Computed values

[GFN1-xTB (tight binding)] WSi4C5 (R3m): DOS within ~0.2 eV of EF = 0.203 states/eV per atom
[LDA] MoSiC2 (P-4m2): DOS within ~0.2 eV of EF = 0.675 states/eV per atom, average electron speed at the Fermi level = 3.911 10⁵ m/s
[GGA-PBEsol] Co2AgAl (P4/mmm): DOS within ~0.2 eV of EF = 1.202 states/eV per atom, average electron speed at the Fermi level = 1.874 10⁵ m/s, spin polarisation near the Fermi level = -77.72 %, maximum atom-resolved spin moment = 1.096 Bohr magnetons
[GGA-PBEsol] La2PdPtAu2Al4 (Amm2) (remark: doubtful): DOS within ~0.2 eV of EF = 0.593 states/eV per atom